Calculated properties

r2SCAN gives the (01-13) surface of NaZr2N3 (P-3m1) a surface energy γ of 1.27 J/m^2.

the study of doping limits (r2SCAN, against HSE06's band edges) gives CsGaS2-mC64 (C2/c, #15) a Fermi-level limit for hole doping, measured upward from the top of the valence band of 0.10 eV and an n-type Fermi-level pinning position below the conduction band edge of 0.37 eV.

r2SCAN+D4 predicts that hexagonal scandium(II) chloride (P6_3/mmc, #194) has a heat of formation of -2.27 eV/atom.

r2SCAN gives the (130) surface of orthorhombic scandium zirconium germanide (Sc2ZrGe3) (Pnma, #62) a surface energy γ of 1.21 J/m^2.